First-principles data

formula & symmetry & system & functional & remark & result \\
\hline
orthorhombic Na$_{2}$Si$_{2}$Se$_{5}$ & Cmcm & neutral H interstitial defect (H$_\text{i}$), pure-element reservoirs, 36-atom supercell & PW91 & doubtful: it includes the strain energy of another functional's geometry & energy of formation 2.20 eV \\
In2AlPAs2 & P3m1 & neutral As vacancy (next to 1 Al and 3 In), 24-atom cell & AM05 & doubtful: the moment doesn't fit the electron count, so bands are partly filled on this k-mesh & net spin magnetic moment per cell 0.553 Bohr magnetons; highest spin magnetic moment among all atomic sites 0.055 Bohr magnetons \\
SnSiO4 & P-421m & (100) surface, 6.8 Å film & PBEsol+D3(BJ) & - & IP 7.64 eV \\
tetragonal CuSnO$_{2}$ & P4mm & two-dimensional (2D) nanosheet, 2-layer & vdW-DF2 & doubtful & work function Φ 5.55 eV \\
orthorhombic Y$_{3}$Ru & Pnma & - & PW91 & - & calculated E$_{g}$ 0.00 eV \\
FeNiB & Fmmm & (110) surface, 5.3 Å film & DFT-PBEsol & - & work function Φ 4.65 eV \\
monoclinic ordered Sn$_{0.5}$Ge$_{0.5}$Se & P2$_{1}$/m & two-dimensional (2D) nanosheet, thickness 1 layer & rev-vdW-DF2 & - & average nearest-neighbor distance 2.625 Å; vertical distance between the top and bottom atoms 2.702 Å; cell parameter a 4.095 Å; cell length b 4.377 Å \\
Sr2MgB2O6 & C2/m & - & DFT-PBE & - & E$_{form}$ -2.81 eV per atom \\